## Zn7S5Se2 (R-3m), at 4 GPa
DFT (r2SCAN) results
lattice constant a: 3.582 Å
lattice constant c: 61.62 Å
density: 5.644 g/cm³
mean distance to the nearest neighbour: 2.522 Å
mean distance from the Zn site to its 6 nearest neighbours: 2.536 Å

## MoPd (Pmma)
DFT (PBEsol) results
volume: 15 Å³/atom

## Cs3BiBr6 (cesium hexabromobismuthate(III)) (Fm-3m)
r²SCAN+D4 results
energy of formation: -1.7 eV/atom

## Hf2Zr2S7Se (P3m1)
HSE06+D3(BJ) results
calculated smallest direct gap: 1.859 eV
median energy of the optical transitions: 5.320 eV

## Co5PdFe2 (R3m)
DFT (r2SCAN) results
density: 9.047 g/cm³
mean distance to the nearest neighbour: 2.498 Å
lattice constant a: 2.561 Å
lattice constant c: 49.73 Å
mean distance from the Fe site to its 12 nearest neighbours: 2.579 Å

## Li4HF3 (Pm-3m)
hybrid DFT (HSE06) results
energy of formation: -2.4 eV/atom

## LuBiSi2O7 (C2)
MACE-MPA-0 (machine-learned potential) results
bulk modulus: 125 GPa

## TaZn2 (Fd-3m)
SevenNet-l3i5 (machine-learned potential) results
energy of formation: -0.1 eV/atom